{"formula": "Mg3Ta2O8", "sg": "Cmce", "xc": "DFT-r2SCAN", "root-mean-square displacement of Mg along one axis at 298 K [angstrom]": 0.075, "root-mean-square displacement of Ta along one axis at 298 K [angstrom]": 0.063, "root-mean-square displacement of O along one axis at 298 K [angstrom]": 0.082}
{"formula": "AlAsS3", "sg": "C2/m, no. 12", "xc": "r2SCAN+rVV10", "lattice vibrational free energy at 50 K [meV per atom]": 44, "lattice vibrational free energy at 100 K [meV per atom]": 41, "lattice vibrational free energy at 200 K [meV per atom]": 25, "lattice vibrational free energy at 298 K [meV per atom]": 1, "lattice vibrational free energy at 600 K [meV per atom]": -116, "lattice vibrational free energy at 1000 K [meV per atom]": -328}
{"formula": "Ti5Ge3N", "sg": "P6_3/mcm, no. 193", "xc": "DFT-r2SCAN", "rms Fermi velocity [×10⁶ m/s]": 0.26, "ħω_ln [meV]": 23, "α²F(ω)/ω-weighted RMS phonon energy [meV]": 29, "Eliashberg function moment 2∫ω α²F(ω) dω [meV²]": 310, "λ-weighted median phonon energy [meV]": 22, "phonon cutoff energy [meV]": 81}
{"formula": "layered double perovskite La2CuSnO6", "xc": "DFT-r2SCAN", "lattice vibrational free energy at 50 K [meV per atom]": 55, "lattice vibrational free energy at 100 K [meV per atom]": 53, "lattice vibrational free energy at 200 K [meV per atom]": 42, "lattice vibrational free energy at 298 K [meV per atom]": 22, "lattice vibrational free energy at 600 K [meV per atom]": -77, "lattice vibrational free energy at 1000 K [meV per atom]": -265}